DFT results

[r2SCAN] nitrogen substituting for oxygen in amorphous indium gallium oxide with In:Ga = 1:5, at the oxygen site bound to gallium at 1.87 and 1.94 Å and to indium at 2.16 Å before defect formation (remark: a learned potential made the glass; not checked against measurements, and a related check on crystals missed; one site in one model; includes a lasting rearrangement of the glass): transition level above valence band (+1/-1) = 0.78 eV